Calculated properties

Crystal, Symmetry, System, Functional, Result
WMo2Pt, "Amm2, no. 38", "Nb_Mo (site 2 of 3), 1 in 16", DFT (PBEsol), mean density of states in a window of roughly ±0.4 eV centred on E_F 0.837 states/eV per atom
MgLa2Cu4Si3, "C222, no. 21", "Al_Si (5-fold site), 1 in 9", DFT (LDA), mean density of states in a window of roughly ±0.4 eV centred on E_F 0.472 states/eV per atom
YScSb2, "P-3m1, no. 164", -, MACE-MPA-0 (machine-learned potential), V/N 28.6 Å³ per atom
CrRu2, "Pnma, no. 62", "(100) surface plane, 7.7 Å film", rev-vdW-DF2, mean density of states in a window of roughly ±0.2 eV centred on E_F 1.211 states/eV per atom